First-principles data

## Ba<sub>4</sub>AsSe<sub>2</sub> (space group P2<sub>1</sub>/m), point defect V<sub>As</sub><sup>0</sup>, cell size N<sub>atoms</sub> = 28
HSE results
density of states N(E) averaged over approximately E<sub>F</sub> ± 0.4 eV: 0.625 states/eV per atom

## TiS (space group P63/mmc), In substituting for Ti, 1 in 18
r²SCAN results
density of states N(E) averaged over approximately E<sub>F</sub> ± 0.4 eV: 0.592 states/eV per atom

## UIrSn (space group P-62m), point defect V<sub>U</sub><sup>0</sup>, cell size N<sub>atoms</sub> = 27
GGA-PBEsol results
density of states N(E) averaged over approximately E<sub>F</sub> ± 0.4 eV: 1.719 states/eV per atom
spin polarization near the Fermi level: 70.37 %
cell spin magnetic moment: 13.57 μB
max. atomic spin moment m<sub>s</sub>: 1.814 μB

## Zr<sub>4</sub>NS (space group I4<sub>1</sub>md)
HISS results
density of states N(E) averaged over approximately E<sub>F</sub> ± 0.4 eV: 0.403 states/eV per atom

## NbMoCuAl<sub>3</sub> (space group P6<sub>3</sub>mc)
r²SCAN results
density of states N(E) averaged over approximately E<sub>F</sub> ± 0.4 eV: 0.339 states/eV per atom
ΔH<sub>mix</sub> relative to Nb<sub>2</sub>CuAl<sub>3</sub> (P63/mmc) and Mo<sub>2</sub>CuAl<sub>3</sub> (P63/mmc): -18.14 meV per atom

## SrMg<sub>9</sub>Y<sub>2</sub> (space group R-3m), point defect V<sub>Y</sub><sup>0</sup>, cell size N<sub>atoms</sub> = 48
GGA-PBEsol results
density of states N(E) averaged over approximately E<sub>F</sub> ± 0.4 eV: 0.815 states/eV per atom

## Mg12PtIn3 (space group P4/mmm)
r²SCAN-L results
density of states N(E) averaged over approximately E<sub>F</sub> ± 0.4 eV: 0.417 states/eV per atom

## Bi<sub>3</sub>Se<sub>3</sub>O (space group P6<sub>3</sub>/m)
vdW-DF3-opt2 results
remark: doubtful
density of states N(E) averaged over approximately E<sub>F</sub> ± 0.4 eV: 0.324 states/eV per atom

## Nb<sub>4</sub>Mo<sub>3</sub>Cr (space group P4/mmm)
SG4 results
density of states N(E) averaged over approximately E<sub>F</sub> ± 0.4 eV: 0.822 states/eV per atom

## CoGaGe (space group Pnma), point defect As<sub>Ge</sub>, x_As = 25%
r²SCAN results
density of states N(E) averaged over approximately E<sub>F</sub> ± 0.4 eV: 0.553 states/eV per atom

## Zr2TiAu (space group P4/mmm), neutral Ti vacancy, 32-atom cell
r²SCAN results
density of states N(E) averaged over approximately E<sub>F</sub> ± 0.4 eV: 0.903 states/eV per atom

## Nb<sub>2</sub>VRu<sub>6</sub>Zn<sub>3</sub> (space group Immm)
AM05 results
density of states N(E) averaged over approximately E<sub>F</sub> ± 0.4 eV: 0.823 states/eV per atom

## Mn<sub>5</sub>Al<sub>8</sub> (space group R3m), point defect As<sub>Al</sub> (next to 9 Al and 3 Mn), substituted fraction x = 1/16
r²SCAN results
remark: doubtful
density of states N(E) averaged over approximately E<sub>F</sub> ± 0.4 eV: 0.545 states/eV per atom
spin polarization near the Fermi level: -20.31 %
cell spin magnetic moment: 15.33 μB
max. atomic spin moment m<sub>s</sub>: 2.475 μB

## NiAu<sub>7</sub> (space group Fm-3m), point defect Pd<sub>Au</sub> (next to 10 Au and 2 Ni), substituted fraction x = 1/28
r²SCAN results
remark: doubtful
density of states N(E) averaged over approximately E<sub>F</sub> ± 0.4 eV: 0.504 states/eV per atom

## Ti<sub>3</sub>PtSi<sub>4</sub> (space group Pm), point defect V<sub>Ti</sub><sup>0</sup> (site 2 of 3), cell size N<sub>atoms</sub> = 32
GGA-PBEsol results
density of states N(E) averaged over approximately E<sub>F</sub> ± 0.4 eV: 0.575 states/eV per atom

## Y2Pd9Te (space group P4/mmm), Pt substituting for Pd (site 2 of 4), 1 in 36
r²SCAN+D3(BJ)-ATM results
density of states N(E) averaged over approximately E<sub>F</sub> ± 0.4 eV: 0.502 states/eV per atom